Within DFT (LDA), trigonal Ag2 Y3 Zn1 (P-3m1) (remark: doubtful: it includes the strain energy of another functional's geometry) is found to have a formation energy referenced to the Pm-3m phases of YAg and YZn of 1.463 meV per atom.